With DFT-HSE06, we obtain for CuPt-ordered GaAlAs2 (temperature: 100) a lattice thermal conductivity in its best direction at 100 K by the Boltzmann equation in HSE06 of 206.27 W/(m K), a mean lattice thermal conductivity with one isotope of each element at 100 K by the Boltzmann equation in HSE06 of 214.99 W/(m K), a share of the heat-carrying phonons' scattering that is by four-phonon collisions at 100 K by the Boltzmann equation in HSE06 of 2.1 %, a free path beyond which half of the heat is carried at 100 K by the Boltzmann equation in HSE06 of 1495.0 nm, a lattice thermal conductivity along a at 100 K by the Boltzmann equation in HSE06 of 206.27 W/(m K) and a lattice thermal conductivity along b at 100 K by the Boltzmann equation in HSE06 of 206.27 W/(m K).